DFT results

Task: estimate the r2SCAN+rVV10 result for initially unpassivated copper (110) surface with sulfur adsorbed to an areal density of 5.6 atoms/nm² (0.72 nm^2 surface supercell) (remark: this method missed its lab check on level shifts).
Answer: work function (WF) 5.21 eV and Φ(modified) − Φ(unmodified) 0.66 eV

Task: estimate the LAK with a full core hole on r2SCAN geometries result for an O atom (neighbours Ga at 1.89 Å (which has 4 O), In at 2.12 Å (3 O), In at 2.15 Å (5 O); 3.39 Å from the defect) at an O vacancy (charge 0; the missing O was bonded to 2 In and 2 Zn; nearest metals In at 1.5 Å, Zn at 2.3 Å, In at 2.3 Å, Zn at 3.3 Å and Ga at 3.4 Å) in underdense amorphous InGaZnO4 of density 5.24 g/cm³ (1 eV broadening, energies calibrated against the measured ZnO peak) (remark: not checked against measurements; a learned potential made the glass).
Answer: O K-edge XAS peak cross-section (1st of 3 peaks) 0.78 Mb, O K-edge absorption cross section at the 2nd of 3 peaks 0.97 Mb and O K-edge absorption cross section at the 3rd of 3 peaks 0.44 Mb

Q: What does rev-vdW-DF2 give for solid Os(C5H5)2 (molecular crystal, space group Pnma, 4 formula units per primitive cell, hypothetical packing copied from the Ru analogue)?
A: The mean Os-C bond length is 2.201 Å, the nearest C–H distance between neighboring molecules is 2.80 Å, the shortest nonbonded H...H distance between molecules is 2.30 Å, the shortest nonbonded C...C distance between molecules is 3.50 Å and the nearest Os–C distance between neighboring molecules is 4.05 Å.

Q: What does HSE give for Al on B's site in free-standing monolayer h-BN (remark: depends on the cell's size; a lower bound, as the guest's own compounds aren't counted; not checked against measurements)?
A: The formation energy of the neutral defect under B-rich conditions, with μ_Al referenced to fcc Al is 2.73 eV and the formation energy of the neutral defect under N-rich conditions, with μ_Al referenced to fcc Al is 0.06 eV.